Calculated properties

Within r²SCAN+U, VErF6 in Fm-3m is found to have a shortest V–F distance of 1.94 Å and a shortest Er–F distance of 2.14 Å.
Within r²SCAN, La2Cu3Al5 in Ibam is found to have an average Bader volume of La of 22.5 Å3, an average Bader volume of Cu of 23.6 Å3 and an average Bader volume of Al of 15.2 Å3.
Within r²SCAN, HgNa4Br4 in I4/m is found to have an electronic band gap at the r2SCAN level without SOC of 4.62 eV.
Within r²SCAN, Ir5Ru in Cmmm is found to have a V/N of 14.1 Å³ per atom.